DFT results

transition-state theory on ωB97M-V//r2SCAN+rVV10 gives the reaction O-H* + HfCpCl3 → O-Hf(C5H5)Cl2* + HCl (HfCpCl3 = trichloro(cyclopentadienyl)hafnium) at a full inhibitor layer of bis(dimethylamino)dimethylsilane (bound by SiMe2(NMe2)2 + H* → SiC4H12N* + C2H7N; 2.1 per nm²), less one molecule per cell, on a-SiO2 (4.1 OH/nm²) (supercell area 1.45 nm², p_gas = 10 Pa) (remark: not checked against measurements; one patch of a glass that a learned potential made; the reference layer relaxed to a lower form; the slab has a lower form; with estimated vibrations) a log10 of the net turnover frequency in s⁻¹ at 150 °C, neglecting competing reactions of 0.7, a log10 of the net turnover frequency in s⁻¹ at 250 °C, neglecting competing reactions of 0.3 and a log10 of the net turnover frequency in s⁻¹ at 350 °C, neglecting competing reactions of 0.1.
transition-state theory on r2SCAN+rVV10 predicts that the reaction [C2H5S]* + MoCl5 → Cl* + [C2H5S]MoCl4 at a full inhibitor layer of ethanethiol (bound by EtSH + OH* → C2H5S* + H2O; 4.5 per nm²) on amorphous Al2O3 with 7.2 OH per nm² (1.11 nm² cell, gas at 10 Pa) (remark: not checked against measurements; from a constrained structure, not a true saddle; one patch of a glass that a learned potential made; the slab has a lower form; with estimated vibrations) has a log10 of the net turnover frequency in s⁻¹ at 250 °C, neglecting competing reactions of 4.1, a log10 of the net turnover frequency in s⁻¹ at 400 °C, neglecting competing reactions of 3.3 and a log10 of the net turnover frequency in s⁻¹ at 550 °C, neglecting competing reactions of 2.3.
transition-state theory on rev-vdW-DF2//r2SCAN+rVV10 predicts that the reaction [C2H5S]* + Ru(EtCp)2 → EtCp* + [C2H5S]Ru(EtCp) (Ru(EtCp)2 = bis(ethylcyclopentadienyl)ruthenium) at a full inhibitor layer of diethyl disulfide (bound by Et2S2 → 2 C2H5S*; 2.5 per nm²) on clean (0001) facet of Ru (supercell area 1.57 nm², p_gas = 10 Pa) (remark: not checked against measurements; from a constrained structure, not a true saddle; the final products' energy is unknown; with estimated vibrations) has a log10 of the net turnover frequency in s⁻¹ at 150 °C, neglecting competing reactions of -42.3, a log10 of the net turnover frequency in s⁻¹ at 250 °C, neglecting competing reactions of -34.5 and a log10 of the net turnover frequency in s⁻¹ at 350 °C, neglecting competing reactions of -29.2.
transition-state theory on optB88-vdW//r2SCAN+rVV10 gives the reaction OH* + BuNH2 → C4H10N* + H2O (BuNH2 = butylamine) on amorphous HfO2 with 6.7 OH per nm² (1.19 nm² cell, gas at 10 Pa) (remark: r2SCAN+rVV10 missed its lab check on sticking probabilities; one patch of a glass that a learned potential made) a log10 of the net turnover frequency in s⁻¹ at 150 °C, neglecting competing reactions of -4.8, a log10 of the net turnover frequency in s⁻¹ at 250 °C, neglecting competing reactions of -1.1, a log10 of the net turnover frequency in s⁻¹ at 350 °C, neglecting competing reactions of -0.4 and a log10 of the net turnover frequency in s⁻¹ at 450 °C, neglecting competing reactions of 0.0.
transition-state theory on HSE06-D3(BJ)//r2SCAN+rVV10 gives the reaction O-H* + HfCp2Cl2 → O-Hf(C5H5)2Cl* + HCl (HfCp2Cl2 = dichlorobis(cyclopentadienyl)hafnium) on a-Ta2O5 (4.7 OH/nm²) (supercell area 1.27 nm², p_gas = 10 Pa) (remark: r2SCAN+rVV10 missed its lab check on sticking probabilities; one patch of a glass that a learned potential made; the slab has a lower form; with estimated vibrations) a log10 of the net turnover frequency in s⁻¹ at 150 °C, neglecting competing reactions of 2.7, a log10 of the net turnover frequency in s⁻¹ at 250 °C, neglecting competing reactions of 3.9, a log10 of the net turnover frequency in s⁻¹ at 350 °C, neglecting competing reactions of 3.9 and a log10 of the net turnover frequency in s⁻¹ at 450 °C, neglecting competing reactions of 3.4.
transition-state theory on optB88-vdW//r2SCAN+rVV10 gives the reaction MoCl5 → MoCl4* + Cl* at a full inhibitor layer of ethanethiol (bound by EtSH → C2H5S* + ½ H2; 5.9 per nm²), less one molecule per cell, on clean (110) facet of Mo (supercell area 1.54 nm², p_gas = 10 Pa) (remark: not checked against measurements; an unconfirmed saddle; the inhibitors move aside, over an unknown barrier; the product can fall back, so it assumes a further step that takes 1 s; with estimated vibrations) a log10 of the net turnover frequency in s⁻¹ at 250 °C, neglecting competing reactions of 0.0, a log10 of the net turnover frequency in s⁻¹ at 400 °C, neglecting competing reactions of 0.0 and a log10 of the net turnover frequency in s⁻¹ at 550 °C, neglecting competing reactions of 0.0.
transition-state theory on optB88-vdW//r2SCAN+rVV10 predicts that the reaction C6H6 → C6H5* + H* (by C-H scission) on clean (110) facet of W (supercell area 1.13 nm², p_gas = 10 Pa) (remark: r2SCAN+rVV10 missed its lab check on sticking probabilities; assumes that the H is carried off) has a log10 of the net turnover frequency in s⁻¹ at 150 °C, neglecting competing reactions of 4.2, a log10 of the net turnover frequency in s⁻¹ at 250 °C, neglecting competing reactions of 4.4, a log10 of the net turnover frequency in s⁻¹ at 350 °C, neglecting competing reactions of 4.4 and a log10 of the net turnover frequency in s⁻¹ at 450 °C, neglecting competing reactions of 4.3.
transition-state theory on ωB97M-V//r2SCAN+rVV10 gives the reaction O-H* + Ru(EtCp)2 → O-Ru(EtCp)* + EtCpH (Ru(EtCp)2 = bis(ethylcyclopentadienyl)ruthenium) on hydroxylated monoclinic ZrO2(-111), with 4.5 bridging OH per nm² (1.33 nm² cell, gas at 10 Pa) (remark: r2SCAN+rVV10 missed its lab check on sticking probabilities; an upper limit) a log10 of the net turnover frequency in s⁻¹ at 150 °C, neglecting competing reactions of -14.2, a log10 of the net turnover frequency in s⁻¹ at 250 °C, neglecting competing reactions of -11.8, a log10 of the net turnover frequency in s⁻¹ at 350 °C, neglecting competing reactions of -10.2 and a log10 of the net turnover frequency in s⁻¹ at 450 °C, neglecting competing reactions of -9.0.